Calculated properties

DFT (PBEsol) run on Mg+Hf co-substituted rocksalt GaN (cation-site fractions: 8.33% Mg, 8.33% Hf), zero pressure, one Ga40Mg4Hf4N48 SQS (remark: the same calculation in r2SCAN+rVV10 missed its lab check) finished: relative energy (wurtzite phase = 0) = 594.0 meV per formula unit
HSE06 on r2SCAN+rVV10 geometries run on rock salt AlN with In on 8.33% of the cation sites, stress-free, one quasi-random Al44In4N48 cell (remark: the same calculation in r2SCAN+rVV10 missed its lab check) finished: relative energy (wurtzite phase = 0) = 395.5 meV per formula unit
r2SCAN+rVV10 run on Y-doped zinc-blende AlN (8.33% of cations replaced), zero pressure, one Al44Y4N48 SQS (remark: not checked against measurements) finished: relative energy (wurtzite phase = 0) = 60.9 meV per formula unit
HSE06 on r2SCAN+rVV10 geometries run on cubic zinc-blende Al0.67Sc0.33N with Ti substituted on 6.25% of the cation sites and 2.08% of the cation sites left vacant for charge compensation, zero pressure, one Al28Sc16Ti3N48 SQS (remark: not checked against measurements) finished: relative energy (wurtzite phase = 0) = 125.8 meV per formula unit